Computed values

Crystal & Space group & Case & Theory & net spin moment [μB per atom] \\
\hline
tetragonal Rh$_{4}$Cr & I4/m, tetragonal & -3% biaxial strain in the (001) plane & BLYP & 0.32 \\
orthorhombic GdOF & Cmme, orthorhombic & - & r2SCAN meta-GGA & 0.00 \\